Computed values

[transition-state theory on r2SCAN+rVV10] amorphous hydrogenated silicon-rich nitride (SiN:H) with 13 atomic percent hydrogen (simulation cell Si₅₂N₅₆H₁₆), one N2 molecule (remark: not checked against measurements; the glass is a bond-switching model; for the intact gas, which may also react with the glass; may be too low, as a cell with no path isn't counted; uncertain by an order of magnitude or more; a real film may be far more permeable; in some cells the gas reacts beyond the saddle, or the gas is partly an ion, which semilocal DFT favours): log10 of the permeability in mol/(m s Pa) (dilute gas, 25 °C, median over 3 cells) = -88.9, log10 of the permeability in mol/(m s Pa) (dilute gas, 200 °C, median over 3 cells) = -61.8, log10 of the permeability in mol/(m s Pa) (dilute gas, 400 °C, median over 3 cells) = -48.1
[transition-state theory on r2SCAN+rVV10] GeSe₂ in non-crystalline form, one H2O molecule, at one cell's bottleneck, in a ring of 10 Ge and 10 Se atoms, centred 2.46 Å from the nearest atom of the undisturbed glass, closest contact H to Se 2.33 Å (remark: not checked against measurements; a learned potential made the glass; may hold only below about 10^3 Pa; one of the path's saddles is unconfirmed, so the barrier may be too low; uncertain by an order of magnitude or more; a real film may be far more permeable): log10 of the permeability in mol/(m s Pa) (that cell's, dilute gas, 25 °C) = -14.3
[transition-state theory on r2SCAN+rVV10] Na₂Si₂O₅ in non-crystalline form, one Ar atom, at one cell's bottleneck, in a ring of 2 Na, 5 Si and 7 O atoms, centred 1.3 Å from the nearest atom of the undisturbed glass, closest contact Ar to O 2.60 Å (remark: not checked against measurements; a learned potential made the glass; bonds of the glass change; uncertain by an order of magnitude or more; a real film may be far more permeable): log10 of the permeability in mol/(m s Pa) (that cell's, dilute gas, 25 °C) = -39.0, log10 of the permeability in mol/(m s Pa) (that cell's, dilute gas, 200 °C) = -29.9, log10 of the permeability in mol/(m s Pa) (that cell's, dilute gas, 400 °C) = -25.2
[transition-state theory on rev-vdW-DF2 on r2SCAN+rVV10 geometries] amorphous Y2O3, one He atom (remark: not checked against measurements; a learned potential made the glass; uncertain by an order of magnitude or more; a real film may be far more permeable; in some cells counted from a lower form of the glass): log10 of the permeability in mol/(m s Pa) (dilute gas, 25 °C, median over 5 cells) = -39.4, log10 of the permeability in mol/(m s Pa) (dilute gas, 200 °C, median over 5 cells) = -29.9, log10 of the permeability in mol/(m s Pa) (dilute gas, 400 °C, median over 5 cells) = -25.0
[transition-state theory on r2SCAN+rVV10] amorphous Sc2O3, one N2 molecule, at one cell's bottleneck, in a ring of 4 Sc and 4 O atoms, centred 0.56 Å from the nearest atom of the undisturbed glass, closest contact N to Sc 2.19 Å (remark: not checked against measurements; a learned potential made the glass; bonds of the glass change; for the intact gas, which may also react with the glass; a lower path may be missing; uncertain by an order of magnitude or more; a real film may be far more permeable): log10 of the permeability in mol/(m s Pa) (that cell's, dilute gas, 25 °C) = -86.2, log10 of the permeability in mol/(m s Pa) (that cell's, dilute gas, 200 °C) = -60.0, log10 of the permeability in mol/(m s Pa) (that cell's, dilute gas, 400 °C) = -46.7
[transition-state theory on r2SCAN+rVV10] amorphous SnO2, one N2 molecule, at one cell's bottleneck, centred 1.64 Å from the nearest atom of the undisturbed glass, closest contact N to O 2.26 Å (remark: not checked against measurements; a learned potential made the glass; for the intact gas, which may also react with the glass; what the saddle joins is unconfirmed; the top is approximate, as no saddle converged; uncertain by an order of magnitude or more; a real film may be far more permeable): log10 of the permeability in mol/(m s Pa) (that cell's, dilute gas, 25 °C) = -77.3, log10 of the permeability in mol/(m s Pa) (that cell's, dilute gas, 200 °C) = -54.5, log10 of the permeability in mol/(m s Pa) (that cell's, dilute gas, 400 °C) = -43.0